Simulation summary

Formula	Symmetry	Case	Method	Remark	Result
ilmenite-type magnesium metagermanate	-	-	PBEsol	-	hole mass (harmonic mean over directions) 1.972 m_e
CsTaAs2O8	C2/m	-	HSE06	doubtful: two programs disagree under PBEsol	hole mass (harmonic mean over directions) 4.238 m_e
LiAgGa2S4	I-4	-	optB88-vdW	doubtful	hole mass (harmonic mean over directions) 0.733 m_e
In5Ga3Te2Se4S2	Pm	-	r2SCAN+D3(BJ)	-	hole mass (harmonic mean over directions) 0.271 m_e; energy of mixing from Ga4TeSe2S and In4TeSe2S in the P2/m structure 13.18 meV/atom
CaO4Cl2	Ccce	2D sheet, number of layers: 1	r2SCAN+D3(BJ)	doubtful	hole mass (harmonic mean over directions) 4.367 m_e
Sr6SeTe5	C2/m	-	PBEsol	-	hole mass (harmonic mean over directions) 0.338 m_e
AlInGa4Te3S3	Cm	-	r2SCAN+D3(BJ)	doubtful	hole mass (harmonic mean over directions) 0.344 m_e
Mg2NiBr6	C2/m	sheet, 2 layers	HSE03	-	hole mass (harmonic mean over directions) 0.793 m_e; largest spin moment on one atom 1.643 μB
Ge2SnF8	C2/m	-	vdW-DF3-opt2	-	hole mass (harmonic mean over directions) 1.978 m_e
Fr2Sb2As	Fmmm	-	PBEsol	doubtful: the gap is so narrow that the bands may be inverted	hole mass (harmonic mean over directions) 0.391 m_e
HgNO3I	Pnma	2D sheet, 2 layers thick	r2SCAN+D3(BJ)	doubtful	hole mass (harmonic mean over directions) 2.659 m_e
LaInZnSe3	P21/m	-	HSE06	-	hole mass (harmonic mean over directions) 0.388 m_e; shear modulus (Hill average) 13.78 GPa; Young's modulus (Hill average) 33.65 GPa; Poisson's ratio (Hill average) 0.221; longitudinal speed of sound in a polycrystal 2.788 km/s; transverse speed of sound in a polycrystal 1.669 km/s
Zn3Cd2S4Se	P1	-	BEEF-vdW	-	hole mass (harmonic mean over directions) 0.331 m_e
In3AlGa3P2As5	Cm	-	r2SCAN	-	hole mass (harmonic mean over directions) 0.154 m_e; shear modulus (Hill average) 39.67 GPa; Young's modulus (Hill average) 99.83 GPa; energy of mixing from In3Al4P2As5 and In3Ga4P2As5 in the Cm structure 0.481 meV/atom; Poisson's ratio (Hill average) 0.258; Vickers hardness (empirical estimate) 5.991 GPa
hafnium molybdate	P-3m1	2D sheet, 2 layers thick	LAK	-	hole mass (harmonic mean over directions) 4.790 m_e
barium metasilicate	R-3m	-	PBEsol	-	hole mass (harmonic mean over directions) 1.699 m_e
Sc2S2BrI	Pmm2	-	rVV10	-	hole mass (harmonic mean over directions) 0.454 m_e; shear modulus (Hill average) 19.96 GPa; Young's modulus (Hill average) 48.45 GPa; Poisson's ratio (Hill average) 0.214
CaZnAsCl	R-3m	2D sheet, 2 layers thick	optB86b-vdW	-	hole mass (harmonic mean over directions) 0.212 m_e
Rb2CaBr4	C2/m	-	PBEsol	-	hole mass (harmonic mean over directions) 1.048 m_e; shear modulus (Hill average) 8.59 GPa; Young's modulus (Hill average) 21.66 GPa; Poisson's ratio (Hill average) 0.261; longitudinal speed of sound in a polycrystal 2.690 km/s
Al2AsSb	Fdd2	-	rSCAN	-	hole mass (harmonic mean over directions) 0.271 m_e
diindium pentatelluride(II)	-	2D sheet, number of layers: 1	r2SCAN+D3(BJ)	doubtful: the cells may differ in a second way, such as a distortion that only some of them made, so their differences needn't come from the stated change	hole mass (harmonic mean over directions) 0.835 m_e
Ca4NiS6	R-3c	-	r2SCAN	-	hole mass (harmonic mean over directions) 0.660 m_e
CoIrSb2P2	Pc	-	PBEsol	-	hole mass (harmonic mean over directions) 0.396 m_e; energy of mixing from IrSbP and CoSbP in the P21/c structure 21.22 meV/atom
W2Mo3S5Se5	Cm	-	r2SCAN+D3(BJ)	-	hole mass (harmonic mean over directions) 0.798 m_e
CaMg2Hg3O6	C2/m	-	HSE06	-	hole mass (harmonic mean over directions) 1.257 m_e; shear modulus (Hill average) 27.45 GPa; Young's modulus (Hill average) 74.76 GPa; highest zone-centre vibration of the computed cell 689.5 cm⁻¹; energy of mixing from MgHgO2 and CaHgO2 in the R-3m structure 16.71 meV/atom; Poisson's ratio (Hill average) 0.362
MgHg4SeTe4	Imm2	-	MGGAC	-	hole mass (harmonic mean over directions) 0.200 m_e
Pb5SSe2Te2	C2/m	-	r2SCAN	-	hole mass (harmonic mean over directions) 0.157 m_e
AgCrO3F	C2/m	sheet, 1 layer	rVV10	-	hole mass (harmonic mean over directions) 1.466 m_e
Bi2SnO5	Cmc21	-	PBEsol	doubtful	hole mass (harmonic mean over directions) 1.678 m_e
K2CdGeO4	I-4	-	r2SCAN+D3(BJ)-ATM	doubtful	hole mass (harmonic mean over directions) 4.868 m_e
TiP2S6	R3	-	GLLB-SC	-	hole mass (harmonic mean over directions) 1.425 m_e
barium gallate	Fd-3m	-	PBEsol	-	hole mass (harmonic mean over directions) 1.837 m_e; shear modulus (Hill average) 19.62 GPa; Young's modulus (Hill average) 56.14 GPa; elastic constant C11 141.5 GPa; elastic constant C12 131.8 GPa; elastic constant C44 44.68 GPa